We ran HSEsol on Al4AsP3 [P-43m] (remark: doubtful: it includes the strain energy of another functional's geometry) and found that its AlP–AlAs mixing energy (F-43m endmembers as reference) is 5.227 meV per atom.

We ran HSE06 on Al4As3P [P-43m] (remark: doubtful: it includes the strain energy of another functional's geometry) and found that its AlP–AlAs mixing energy (F-43m endmembers as reference) is 5.397 meV per atom.